Compound, Symmetry, Functional, Average distance from the Pb site to its 6 nearest neighbors [angstrom]
monoclinic Cd2 O8 Pb3, No. 12, r²SCAN, 2.196
monoclinic Bi4 Pb1 S7, No. 8, r2SCAN+rVV10, 2.935